1. α-cristobalite SiO2(101) surface with 4.9 NH2/nm², band of the wag of NH2 bonded to Hf and Si (one mode per cell) at the reacting site after the step N-H* + Hf(NEtMe)4 → N-Hf(NEtMe)3* + HNEtMe, supercell cross-section 1.6 nm²: PBEsol (remark: not checked against measurements; one of several forms of this termination; the product may have lower forms) per-cell infrared absorption intensity for light polarized normal to the surface 22 km/mol
2. otherwise H-passivated (110) surface of Si, band of the Si-H stretch of SiH bonded to three Si (2 modes per cell) at the reacting site before the step SiH2Cl2(g) → SiH2Cl* + Cl* (at two bonded surface atoms (bare Ge and bare Ge)), supercell cross-section 1.3 nm²: PBEsol (remark: not checked against measurements; rough, from few k-points) in-plane IR intensity per cell (x + y) 150 km/mol